First-principles data

formula; symmetry; functional; remark; formation energy per atom [eV per atom]
Sn2Ge3Si3; Amm2; WC; doubtful: it includes the strain energy of another functional's geometry; 0.10